Simulation summary

Task: estimate the RPBE//rev-vdW-DF2 result for the reaction Ru(chd)(CO)3* → Ru(chd)(CO)2* + CO* on Ru(0001) (chd: 1,3-cyclohexadiene).
Answer: activation energy from the adsorbed reactant 0.14 eV and transition-state energy referenced to the vapour-phase reactant -1.05 eV

Task: estimate the RPBE//rev-vdW-DF2 result for the loss of one H atom from adsorbed MoO(OH)F2 to the Mo(110) surface, leaving MoO2F2* and H*.
Answer: activation energy from the adsorbed reactant 0.86 eV